Calculated properties

crystal & space group & system & functional & result \\
\hline
AuNiBi2 & P-3m1 & (10-10) surface, 3.8 Å film & r2SCAN & mean distance to the nearest neighbour 2.692 Å; distance between the film's outermost nuclei 2.130 Å; shortest distance between two atoms 2.681 Å \\
trigonal AgCu$_4$Ni & P$\bar{3}$m1 & - & PBEsol & energy of formation 0.09 eV per atom \\
Ti7CN6 & C2/m & neutral Ti vacancy (site 4 of 4), 42-atom cell, from the pure elements & r2SCAN+rVV10 & defect formation energy 3.34 eV \\
ecandrewsite (O$_3$TiZn) & - & Cd$_{\mathrm{Zn}}$, substitution level 1/8 & PBEsol & substitution energy 0.86 eV \\